## rock-salt MgO supercell with 2 of its 16 Mg atoms replaced by Be, one quasi-random cell, (001) film at +2% biaxial strain, space group P1, pseudocubic axes a ≤ b, single domain at 0 K and fixed strain
r2SCAN+rVV10 with PBEsol's Born charges and ε∞ results
remark: not checked against measurements; r2SCAN+rVV10 misses the rise in permittivity seen in real (Be,Mg)O films
effective dielectric constant perpendicular to the film plane over a ±1 MV/cm field range: 8.34
through-thickness polarization induced by a 1 MV/cm field (polarity with the weaker response): 0.65 μC cm⁻²
out-of-plane energy storage density at 1 MV/cm (stiffer polarity): 0.32 J/cm³

## rutile phase of TiO₂, (111) film clamped to the lattice of MoO2, space group C2/c, the ideal rutile cell's axes a ≤ b, single domain at 0 K and fixed strain
DFT-PBEsol results
remark: the same calculation in r2SCAN+rVV10 missed its lab check; undoped rutile TiO2 comes out much too soft
effective dielectric constant perpendicular to the film plane over a ±1 MV/cm field range: 122
field-induced polarization perpendicular to the film at 1 MV/cm: 10.67 μC cm⁻²
out-of-plane energy storage density at 1 MV/cm: 5.24 J/cm³

## anatase TiO₂ supercell of 8 formula units with 1 Ti replaced by Be and 1 O vacancy, most stable configuration found, cell and ions fully relaxed, P1 symmetry, ideal anatase axes (a ≤ b), single-domain response at fixed strain, T = 0 K
r2SCAN+rVV10 with PBEsol's Born charges and ε∞ results
remark: this method missed its lab check
large-signal permittivity along b over ±1 MV/cm: 28.4
change in b-axis polarization from 0 to 1 MV/cm, for the stiffer sign of the field: 2.41 μC cm⁻²
Wst (1 MV/cm, E ∥ b, stiffer sense): 1.20 J/cm³
b-axis polarisation at 1 MV/cm relative to zero field (softer sense): 2.44 μC cm⁻²
energy storage density at 1 MV/cm along b, in the softer direction: 1.21 J/cm³

## Sr₃Ti₂O₇ in the Ruddlesden-Popper structure with 1 substitutional Ba on the Sr sublattice per 2-formula-unit cell, stress-free, space group Cmmm, the ideal Ruddlesden-Popper cell's axes a ≤ b, single domain at 0 K and fixed strain
DFT (LDA) results
remark: the same calculation in r2SCAN+rVV10 missed its lab check
large-signal permittivity along b over ±1 MV/cm: 112
induced polarisation along the b axis at 1 MV/cm: 9.85 μC cm⁻²
energy stored per unit volume in a 1 MV/cm field parallel to b: 4.58 J/cm³

## rutile-type TiO₂–ZrO₂ superlattice with (100) interfaces, 1 and 1 cation planes in turn, stress-free, space group Cmc21, the ideal rutile cell's axes, single domain at 0 K and fixed strain
r2SCAN+rVV10 with PBEsol's Born charges and ε∞ results
remark: this method missed its lab check; the cell is polar, so this may be a frozen ferroelectric's response; undoped rutile TiO2 comes out much too soft
εr (E ⊥ layers, between ±1 MV/cm): 42.1
P(1 MV/cm) − P(0) normal to the layers: 3.64 μC cm⁻²
dielectric energy density under a field of 1 MV/cm applied normal to the layers: 1.81 J/cm³

## a (001) superlattice of rutile TiO2 and GeO2, 7 and 1 cation planes in turn, stress-free, space group C2/m, the ideal rutile cell's axes a ≤ b, single domain at 0 K and fixed strain
DFT-PBEsol results
remark: the same calculation in r2SCAN+rVV10 missed its lab check; undoped rutile TiO2 comes out much too soft
εr (E ⊥ layers, between ±1 MV/cm): 176
P(1 MV/cm) − P(0) normal to the layers: 15.50 μC cm⁻²
dielectric energy density under a field of 1 MV/cm applied normal to the layers: 7.03 J/cm³

## perovskite-type CaZrO₃, monodomain epitaxial (111) film, misfit strain +2%, P21/c symmetry, a ≤ b ≤ c in pseudocubic notation, at 0 K and constant strain
DFT-PBEsol results
remark: not checked against measurements
effective dielectric constant perpendicular to the film plane over a ±1 MV/cm field range: 47.0
field-induced polarization perpendicular to the film at 1 MV/cm: 4.07 μC cm⁻²
out-of-plane energy storage density at 1 MV/cm: 2.01 J/cm³

## rutile TiO₂ with 1 Ti replaced by Sn in a supercell of 8 formula units, (110) film at +2% biaxial strain, space group Cm, the ideal rutile cell's axes a ≤ b, single domain at 0 K and fixed strain
r2SCAN+rVV10 with PBEsol's Born charges and ε∞ results
remark: this method missed its lab check; the cell is polar, so this may be a frozen ferroelectric's response; undoped rutile TiO2 comes out much too soft
effective dielectric constant perpendicular to the film plane over a ±1 MV/cm field range: 91.0
field-induced polarization perpendicular to the film at 1 MV/cm: 7.97 μC cm⁻²
out-of-plane energy storage density at 1 MV/cm: 3.92 J/cm³

## perovskite BaTiO3 with 1 N for O and 1 F for O in 8 formula units, lowest arrangement found, stress-free, space group Cm, pseudocubic axes a ≤ b ≤ c, single domain at 0 K and fixed strain
DFT-PBEsol results
remark: the same calculation in r2SCAN+rVV10 missed its lab check; seems to include a switch that may be irreversible; the cell is polar, so this may be a frozen ferroelectric's response
large-signal permittivity along b over ±1 MV/cm: 217
change in b-axis polarization from 0 to 1 MV/cm, for the stiffer sign of the field: 7.80 μC cm⁻²
Wst (1 MV/cm, E ∥ b, stiffer sense): 3.30 J/cm³
b-axis polarisation at 1 MV/cm relative to zero field (softer sense): 30.40 μC cm⁻²
energy storage density at 1 MV/cm along b, in the softer direction: 4.34 J/cm³

## anatase-type TiO₂ containing 2 interstitial H and 2 Ti-site Al for every 8 formula units, most stable configuration found, cell and ions fully relaxed, P21 symmetry, ideal anatase axes (a ≤ b), single-domain response at fixed strain, T = 0 K
DFT-PBEsol results
remark: the same calculation in r2SCAN+rVV10 missed its lab check
large-signal permittivity along b over ±1 MV/cm: 36.8
change in b-axis polarization from 0 to 1 MV/cm, for the stiffer sign of the field: 3.15 μC cm⁻²
Wst (1 MV/cm, E ∥ b, stiffer sense): 1.57 J/cm³
b-axis polarisation at 1 MV/cm relative to zero field (softer sense): 3.19 μC cm⁻²
energy storage density at 1 MV/cm along b, in the softer direction: 1.59 J/cm³

## Sr₃Zr₂O₇ member of the Ruddlesden-Popper homologous series, (001) film at -2% biaxial strain, space group Cmc21, the ideal Ruddlesden-Popper cell's axes a ≤ b, single domain at 0 K and fixed strain
DFT-PBEsol results
remark: not checked against measurements
effective dielectric constant perpendicular to the film plane over a ±1 MV/cm field range: 20.5
field-induced polarization perpendicular to the film at 1 MV/cm: 1.73 μC cm⁻²
out-of-plane energy storage density at 1 MV/cm: 0.87 J/cm³

## rutile TiO₂ with 1 Ti replaced by In and 1 O by Cl in a supercell of 8 formula units, stress-free monoclinic cell (Cm), most stable ordering examined, axes of the rutile prototype with a ≤ b, constant-strain values for one domain at 0 K
r2SCAN+rVV10 with PBEsol's Born charges and ε∞ results
remark: this method missed its lab check; the cell is polar, so this may be a frozen ferroelectric's response; undoped rutile TiO2 comes out much too soft
secant permittivity along a between ±1 MV/cm: 97.7
field-induced polarization along a at 1 MV/cm (stiffer sense): 7.95 μC cm⁻²
energy storage density at 1 MV/cm along the a axis, in the stiffer sense: 3.22 J/cm³
change in a-axis polarization from 0 to 1 MV/cm for the field polarity with the larger response: 9.18 μC cm⁻²
energy storage density (ESD) at 1 MV/cm in the softer of the ±a directions: 3.11 J/cm³

## superlattice of alternating (110) layers of perovskite SrTiO₃ and BaTiO₃, 2 and 2 cation planes in turn, stress-free, space group Pc, pseudocubic axes a ≤ b, single domain at 0 K and fixed strain
DFT (LDA) results
remark: the same calculation in r2SCAN+rVV10 missed its lab check; seems to include a switch that may be irreversible; the cell is polar, so this may be a frozen ferroelectric's response; omits the quantum motion that keeps real SrTiO3 non-polar
εr (E ⊥ layers, between ±1 MV/cm): 302
P(1 MV/cm) − P(0) normal to the layers: 26.61 μC cm⁻²
dielectric energy density under a field of 1 MV/cm applied normal to the layers: 5.10 J/cm³

## Sr-substituted anatase TiO₂ with 2 Sr on the Ti sublattice and 2 vacancies on the O sublattice per 8 f.u., lowest-energy arrangement identified, zero stress, space group P-1, ideal anatase setting with a ≤ b, monodomain, clamped (constant-strain) response at 0 K
r2SCAN+rVV10 with PBEsol's Born charges and ε∞ results
remark: this method missed its lab check; the anatase cell is probably only metastable; the anatase cell is partly reconstructed
εr along c between E = −1 and +1 MV/cm: 16.7
ΔPc at 1 MV/cm: 1.39 μC cm⁻²
c-axis energy storage density (ESD) at 1 MV/cm: 0.69 J/cm³

## anatase-phase TiO₂ with 1 Ti replaced by Ba and 2 O replaced by F in a cell of 8 formula units, lowest-energy arrangement identified, zero stress, space group P-42m, ideal anatase setting with a ≤ b, monodomain, clamped (constant-strain) response at 0 K
DFT (LDA) results
remark: the same calculation in r2SCAN+rVV10 missed its lab check
large-signal permittivity along b over ±1 MV/cm: 40.4
induced polarisation along the b axis at 1 MV/cm: 3.49 μC cm⁻²
energy stored per unit volume in a 1 MV/cm field parallel to b: 1.73 J/cm³

## perovskite CdTiO3, stress-free, space group Pna21, pseudocubic axes a ≤ b ≤ c, single domain at 0 K and fixed strain
DFT-PBEsol results
remark: the same calculation in r2SCAN+rVV10 missed its lab check; the field probably drives it into or near another form; the cell is polar, so this may be a frozen ferroelectric's response
large-signal permittivity along b over ±1 MV/cm: 240
induced polarisation along the b axis at 1 MV/cm: 21.18 μC cm⁻²
energy stored per unit volume in a 1 MV/cm field parallel to b: 10.83 J/cm³